compound & space group & system & functional & remark & energy of substitution [eV] \\
\hline
InGa6P3As4 & R3m & Fe substituting for Ga (site 1 of 6), 1 in 18 & BEEF-vdW & doubtful: it includes the strain energy of another functional's geometry & 1.74 \\
ordered Mg$_{0.4}$Cd$_{0.6}$S & R$\bar{3}$m & substitutional indium on the cadmium site (site 2 of 2), 1 in 9 & PET-MAD-S 1.6 (machine-learned potential) & - & -0.05 \\
A15 niobium-germanium & - & substitutional lead on the germanium site, 1 in 8 & AM05 & doubtful: it includes the strain energy of another functional's geometry & 1.70 \\
ZnReF$_{6}$ & R$\bar{3}$ & substitutional cadmium on the zinc site, 1 in 4 & r2SCAN & - & 0.50 \\
Rb4KH5 & R-3m & Ca substituting for Rb (site 2 of 2), 1 in 12 & HSE06 & - & 0.37 \\
CsSrF3 & Pm-3m & Cl substituting for F, 1 in 21 & SevenNet-0 (machine-learned potential) & - & 1.86 \\
La$_{5}$B$_{2}$N$_{4}$O$_{2}$ & P$\bar{1}$ & substitutional sulfur on the oxygen site, 1 in 4 & vdW-DF-C09 & doubtful: it includes the strain energy of another functional's geometry & 2.26 \\
HfSiC$_{2}$ & P6$_{3}$mc & substitutional antimony on the silicon site (site 2 of 2), 1 in 12 & SevenNet-l3i5 (machine-learned potential) & - & 1.64 \\
kesterite CZTSe & - & substitutional rhenium on the copper site (site 1 of 2), 1 in 10 & optB88-vdW & doubtful: it includes the strain energy of another functional's geometry & 2.80 \\
WPd$_{4}$Au & Pmmm & substitutional lithium on the palladium site (next to 4 Au, 7 Pd and 1 W), 1 in 24 & PBEsol & - & -0.48 \\
Zr$_{2}$AuGe$_{2}$ & P4/mbm & substitutional scandium on the zirconium site, 1 in 12 & r2SCAN+SOC & doubtful: it includes the strain energy of another functional's geometry & -0.47 \\
Al$_{7}$P$_{2}$AsSb$_{4}$ & R3m & substitutional tin on the antimony site (site 1 of 4), 1 in 16 & LDA & doubtful: it includes the strain energy of another functional's geometry & 1.02 \\
Ga$_{7}$P$_{4}$As$_{2}$Sb & R3m & substitutional indium on the gallium site (site 3 of 7), 1 in 21 & PET-OMAD-S (machine-learned potential) & - & 0.40 \\
BaSi$_{2}$ (barium disilicide) & P6/mmm & substitutional tungsten on the silicon site, 1 in 24 & PBEsol & doubtful & 2.11 \\
Sc$_{4}$In$_{3}$N$_{7}$ & Imm2 & substitutional aluminum on the indium site (site 3 of 3), 1 in 6 & HSE06 & doubtful: it includes the strain energy of another functional's geometry & -2.61 \\
TaSi2 & P3212 & Lu substituting for Ta, 1 in 9 & mBEEF & doubtful: it includes the strain energy of another functional's geometry & 0.97 \\